{"formula": "Y₆MoO₁₂", "sg": "R-3", "xc": "MACE-MPA-0+D3(BJ) (machine-learned potential)", "lowest optical phonon at the zone centre (negative if imaginary) [cm⁻¹]": 102.3}
{"formula": "ordered Mg₀.₅Cd₀.₅S₀.₅Se₀.₅", "sg": "R3m", "xc": "GGA-PBEsol", "volume [Å³/atom]": 25}
{"formula": "Cu2CdGeSe4", "sg": "P1", "xc": "B3PW91", "remark": "doubtful: it includes the strain energy of another functional's geometry", "energy relative to the I-42m order [meV/atom]": 16.98}
{"formula": "Ti2Mo5Co", "sg": "Pmmm", "case": "+3% uniaxial strain along [100]", "xc": "HSEsol", "calculated band gap [eV]": 0.0}
{"formula": "TiAl₂", "sg": "I4₁/amd", "case": "+2% (001) biaxial strain", "xc": "PET-OMAD-S (machine-learned potential)", "energy relative to the unstrained cell [meV/atom]": 7.852, "mean in-plane stress, positive in tension [GPa]": 3.922}
{"formula": "YOH", "sg": "F-43m", "case": "lattice parameters set to LaOH values", "xc": "HSE06 hybrid DFT", "mean electron effective mass [m_e]": 0.64}
{"formula": "V₂Co₄PtGeSi₄", "sg": "I4mm", "case": "at 2.5 GPa", "xc": "r2SCAN meta-GGA", "density of states within about 0.4 eV of the Fermi level [states/eV per atom]": 0.403, "spin polarisation near the Fermi level [%]": 24.75, "largest spin moment on one atom [μB]": 0.735}
{"formula": "AgAl4", "sg": "R-3m", "case": "-3.6% uniaxial strain along [1-100]", "xc": "HSE06 hybrid DFT", "density of states within about 0.2 eV of the Fermi level [states/eV per atom]": 0.260, "energy relative to the unstrained cell [meV/atom]": 9.578, "uniaxial stress, positive in tension [GPa]": -5.362}
{"formula": "Ir₂Pt₇", "sg": "P-31m", "xc": "BLYP", "density of states within about 0.2 eV of the Fermi level [states/eV per atom]": 1.643}
{"formula": "PdCo₃SiGe₃", "sg": "Cm", "case": "-2.4% (100) biaxial strain, out-of-plane dimension fixed", "xc": "r2SCAN meta-GGA", "mean distance to the nearest neighbour [Å]": 2.284, "shortest distance from Co to its first shell of neighbours [Å]": 2.188, "longest distance from Co to its first shell of neighbours [Å]": 2.778}
{"formula": "AuSb3O6", "sg": "P2/m", "case": "at 5 GPa", "xc": "TASK", "hole mass (harmonic mean over directions) [m_e]": 1.925}
{"formula": "TaIr₂Co", "sg": "Ama2", "xc": "r2SCAN meta-GGA", "density of states within about 0.2 eV of the Fermi level [states/eV per atom]": 0.520, "shear modulus (Hill average) [GPa]": 170.9, "Young's modulus (Hill average) [GPa]": 435.3, "Poisson's ratio (Hill average)": 0.274, "longitudinal speed of sound in a polycrystal [km/s]": 5.430, "transverse speed of sound in a polycrystal [km/s]": 3.031}
{"formula": "In2Bi", "sg": "Fm-3m", "xc": "PET-OMat-S (machine-learned potential)", "formation energy [eV/atom]": 0.1}
{"formula": "Ba₂IrRhBi₂F₂", "sg": "P-4m2", "xc": "vdW-DF3-opt2", "density of states within about 0.2 eV of the Fermi level [states/eV per atom]": 0.580}
{"formula": "Sr₃Ni₂O₅", "sg": "Immm", "xc": "MACE-MPA-0 (machine-learned potential)", "bulk modulus [GPa]": 75}
{"formula": "URuSb₂", "sg": "P4/nmm", "xc": "MS0", "net magnetic moment [μB/atom]": 0.4}